Q: What does LAK on r2SCAN geometries give for an O atom (bonded to 1 Ga and 2 Zn; 2.99 Å from the defect) at an O vacancy holding one H (charge +1; as H on metal; the missing O was bonded to 2 Ga and 1 Zn; nearest metals Ga at 1.7 Å, Ga at 1.8 Å, Zn at 3.4 Å, Ga at 3.9 Å and In at 3.9 Å) in amorphous InGaZnO4 of low density (5.24 g/cm³) (remark: such values missed their lab check; a learned potential made the glass)?
A: The ¹⁷O quadrupole coupling constant (C_Q) is 4.33 MHz.

Task: estimate the HSE06 on r2SCAN geometries result for an O atom (bonded to 1 In and 2 Ga; 3.01 Å from the defect) at an O vacancy holding one H (charge +1; as H on metal; the missing O was bonded to 2 Ga and 1 Zn; nearest metals Ga at 1.7 Å, Zn at 1.9 Å, Ga at 2.1 Å, Ga at 2.9 Å and In at 3.5 Å) in amorphous InGaZnO_x (In/Ga/Zn molar ratio 1/3/2) (remark: such values missed their lab check; a learned potential made the glass).
Answer: ¹⁷O quadrupole coupling constant (C_Q) 5.27 MHz